Q: What does DFT-r2SCAN give for the 36 In atoms in non-crystalline In–Ga–Zn oxide with [In]:[Ga]:[Zn] = 3:2:1 (quenched sample no. 6, free of defects) (remark: not checked against measurements; a learned potential made the glass)?
A: The mean initial-state In 1s binding-energy shift (of the 19 bonded to 5 O, relative to the mean of all) is 0.03 eV and the mean initial-state In 1s binding-energy shift (of the 16 bonded to 6 O, relative to the mean of all) is -0.06 eV.